DFT results

formula; symmetry; method; mean electron mass [m_e]
Cs₂ReI₂Cl₄; #139; r2SCAN+rVV10; 7.00
NaPaI₄; #12; r2SCAN+rVV10; 2.80
Rb₂Pd₃ZrS₆; #69; r²SCAN; 0.89
Zr₂PdPtSn₂; #6; r²SCAN; 0.75
K₂TlVTe₄; #121; r2SCAN+rVV10; 1.30
Cs₂Rb₄Be₂O₅; #12; r²SCAN; 0.40
alpha-SrCN₂; -; r²SCAN; 0.66
BiSiTe₃; #148; r2SCAN+rVV10; 0.17
LiBaAuSe₂; #67; r2SCAN+rVV10; 0.33
Na₄ZnTeO₆; #5; r²SCAN; 0.42
MgC₂O₄; #14; r²SCAN; 2.70
Cs2HgCdCl6; Fm-3m; r2SCAN+rVV10; 0.23